{"compound": "the gas-phase dissociative ionization e⁻ + Al(MeCp)Me2 → Al(MeCp)Me + CH3⁺ + 2 e⁻", "method": "PBE0-D3(BJ)//ωB97X-D3(BJ)", "remark": "not checked against measurements", "thermochemical threshold at 0 K [eV]": 13.15}